DFT results

## monoclinic HfO₂ (P2₁/c), silicon–lithium defect pair (Si_Hf–Liᵢ), charge 0, spin 1/2, about C1 symmetry, nucleus: Hf with 7 O at 2.04 to 2.24 Å, 3.37 Å from the atom with the most spin
PBEsol on HSE06 geometries results
remark: this charge is never the stable one
net spin on the atom (in its Voronoi cell): 0.009 electrons